First-principles data

## ZrW2O8 (P213)
LAK results
ΔEf: -2.76 eV/atom